Simulation summary

Formula  Symmetry  System  Functional  Remark  Result
bare RuAl(110) following chlorine adsorption, 16.0 × 10¹⁴ cm⁻² Cl added  -  removal of one surface atom as RuCl4(g), 1.00 nm² cell  rev-vdW-DF2//r²SCAN+rVV10  not checked against measurements; a rebuilt layer, which a real surface needn't reach; an upper bound; r2SCAN+rVV10's magnetism here may be an artefact  minimum removal energy over the sites sampled, any ligands coming from the surface 6.14 eV
amorphous indium gallium zinc oxide with an atomic ratio of In:Ga:Zn = 10:1:1  -  O atom (neighbours Ga at 1.81 Å (which has 4 O), Zn at 1.88 Å (4 O), In at 2.15 Å (5 O); 3.6 Å from the defect) at an O vacancy (charge 0; the missing O was bonded to 2 In and 1 Ga; nearest metals In at 1.7 Å, Ga at 1.8 Å, In at 2.6 Å, Zn at 3.7 Å and Ga at 3.8 Å)  r²SCAN with half a core hole  such values missed their lab check; a learned potential made the glass  shift in the O K-edge absorption threshold with respect to the same atom without the defect 0.32 eV; O K-edge XANES centroid shift (same atom, with defect minus without) 0.20 eV
reaction Al(C2H5)Cl2* → AlCl2* + C2H5* on Al/Cu-terminated η2-CuAl(001) (axes b < c < a)  -  -  harmonic transition-state theory on RPBE//rev-vdW-DF2  -  log10 kf(200 °C) in s⁻¹ 4.9; log10 kf(300 °C) in s⁻¹ 6.2; log10 kf(400 °C) in s⁻¹ 7.1; log10 of the backward rate constant in site⁻¹ s⁻¹ at 300 °C and unit coverages 9.6; base-10 logarithm of the reactive sticking coefficient at 300 °C -1.3
elementary step SiFCH3* → SiCH3* + F* on the Si-terminated ZrSi2(021) surface, axes c < a < b  -  -  harmonic transition-state theory on rev-vdW-DF2  this method missed its lab check on barriers; the barrier may be too low, as DFT didn't follow the whole path  log10 kf(200 °C) in s⁻¹ 7.6; log10 kf(300 °C) in s⁻¹ 8.5; log10 kf(400 °C) in s⁻¹ 9.1; log10 of the backward rate constant in site⁻¹ s⁻¹ at 300 °C and unit coverages 5.7
Au  Fm-3m, cubic  self-supporting film (orientation (111), thickness 1.19 nm), 5 atomic layers, with 6.8 Cl atoms/nm² adsorbed in an ordered layer on the top face, 300 K, current along [1-21]  PBEsol on rescaled r²SCAN geometries  not checked against measurements; the adsorbed atoms are so close that they probably repel and overlap  G_ball/W 11.9 G₀/nm; ballistic conductance per unit area 0.781 ×10¹⁵ S/m²; per-area ballistic conductance ratio (G/A)/(G/A)_bulk 0.884; electrical conductivity normalized to the bulk value for the same constant relaxation time 0.678; fraction of the adsorbate-free film's ballistic conductance along the same lattice direction 0.905
reaction SiH4* → SiH3* + H* on Si-terminated PtSi(011) (axes b < a < c) precovered with 15.8 Si per nm²  -  1.58 nm² cell  optB88-vdW//rev-vdW-DF2  the same calculation in rev-vdW-DF2 missed its lab check on clean surfaces' barriers; the search may have missed a lower arrangement of the layer  energy barrier for the surface reaction from the adsorbed initial state 0.57 eV; transition-state energy referenced to the vapor-phase reactant 0.26 eV; change in transition-state energy from the clean surface, with both energies relative to the gas 0.05 eV
ZrO2(-111) (monoclinic, hydroxylated, bridging OH at 4.5 nm⁻²)  -  N atom (bonded to 2 C and Zr; one of 2 alike) of intact adsorbed Zr(NMe2)4, coverage 0.75 per nm²  PBEsol ΔSCF on r²SCAN+rVV10 geometries  not checked against measurements; a bond of the surface opens  N 1s core-electron binding energy shift (ΔCEBE) from N attached to 2 C and one Zr in gaseous Zr(N(CH3)2)4 -0.55 eV
heavily selenium-doped In2O3 (Ia-3) with 6.25% indium-site substitution (1.9×10²¹ cm⁻³)  -  periodic array of neutral dopants, site beside 6 O, at the undoped r2SCAN lattice, site symmetry 1  r2SCAN meta-GGA  not checked against measurements; another form is close in energy, and other methods may prefer it  spin–orbit coupling (SOC) contribution to the Fermi level position above the conduction band bottom for rigid-band filling of the pure host to the same electron density -0.002 eV